Calculated properties

Within r2SCAN, K₃Na₂NpO₆ (C2/m) is found to have a density-of-states mass of conduction electrons of 45 m₀, a Nc at room temperature of 7.7e+21 cm^-3, an energy of the next conduction band above the lowest one of 0.87 eV, an effective mass of a hole (m*h) of 6.3 m₀, a hole density-of-states effective mass of 8.3 m₀ and a NV (300 K) of 6e+20 cm^-3.
PbCl2-type europous chloride was studied in r²SCAN+rVV10, where its effective mass of electrons along the crystallographic c axis equals 0.61 m₀, its electron effective mass along a equals 0.68 m₀ and its electron effective mass along b equals 0.89 m₀.
Within r2SCAN, NaCr(SeO₄)₂ (C2/m) is found to have a first-neighbor distance r(Se–O) of 1.60 angstrom, a first-neighbor distance r(Cr–O) of 1.95 angstrom and a first-neighbor distance r(Na–O) of 2.40 angstrom.
Li2Co3MnO8 (C2/m) was studied in r²SCAN+U, where its E(VB) − E(VB−1) in the spin channel of the valence-band maximum equals 0.08 eV.
Within r2SCAN, AcAg(SeO₃)₂ (R3̄) is found to have a first-neighbor distance r(Se–O) of 1.70 angstrom, a first-neighbor distance r(Ac–O) of 2.54 angstrom and a first-neighbor distance r(Ag–O) of 2.55 angstrom.
Na₃Ca₃GaP₄ (P6₃mc) was studied in r2SCAN, where its band gap pressure coefficient equals -20.4 meV/GPa, its theoretical volume deformation potential of the band gap aV equals 0.92 eV, its theoretical V(∂Eg^dir/∂V) equals 0.92 eV and its modulus of hydrostatic compression equals 45.0 GPa.
Within r2SCAN, Ti₆TaNb₂ (Ibam) is found to have a ħω_p (intraband, unscreened) of 2.17 eV, an unscreened plasma energy (minimum over polarisation directions) of 2.11 eV, a lowest volume plasmon energy Ep of 10.39 eV, an αs (opaque sample) of 39 %, a daylight transmission at 10 nm thickness of 14 % and a hyperbolic window width of 0.00 eV.
Within r2SCAN, V2ZnAl (P4/mmm) (remark: elastically unstable) is found to have an elastic modulus c11 of 253 GPa, an elastic modulus c12 of 9.7 GPa, an elastic modulus c13 of 82.1 GPa, an elastic modulus c33 of 210 GPa, an elastic modulus c44 of 122 GPa and an elastic modulus c66 of -20.1 GPa.